DFT results

Within r²SCAN+rVV10, CrTaSe5 [P21/m] (remark: the magnetic order is undecided) is found to have a magnetic moment of 0.41 μ_B/atom.
RuPS [P21/c] was studied in r²SCAN+rVV10, where its magnetic moment equals 0.00 μ_B/atom.
Within r²SCANh, Cu₂₄P₇NSe₁₆S₁₆ [Cm] is found to have a magnetic moment of 0.00 μ_B/atom.
Within DFT (r2SCAN), Zn₄InGaO₇ [P6₃/mmc] is found to have a magnetic moment of 0.00 μ_B/atom.